Calculated properties

Ti$_6$Fe$_5$In$_2$ in R$\bar{3}$m was studied in DFT (r2SCAN), where its magnetic moment per atom equals 0.3 μB/atom.
AgAu2V3O12 in C2/c was studied in DFT (r2SCAN), where its theoretical density equals 5.08 g/cm3, its ΔE vs. competing phases equals 77 meV atom⁻¹ and its cohesive energy E$_c$ equals 4.66 eV/atom.
Na$_2$Pt$_8$P in Amm2 was studied in DFT (r2SCAN), where its V/N equals 18 A^3/atom.
The (112) surface of Th2TaVN6 in P21/c was studied in DFT (r2SCAN), where its surface energy σ equals 1.3 J/m².
LaAsO$_3$ in P2$_1$/m was studied in r²SCAN+rVV10, where its theoretical density equals 6.22 g/cm3, its ΔE vs. competing phases equals -63 meV atom⁻¹ and its cohesive energy E$_c$ equals 5.87 eV/atom.
Within DFT (r2SCAN), KGdI$_4$ in P$\bar{1}$ is found to have a V/N of 42 A^3/atom.
A (10$\bar{1}$2) slab of Ni$_2$Sn in P6$_3$/mmc (nonmagnetic calculation) was studied in DFT (r2SCAN), where its surface energy σ equals 1.2 J/m².
The (10-13) surface of C40 NbSi2 in P6222 was studied in DFT (r2SCAN), where its surface energy σ equals 2.4 J/m².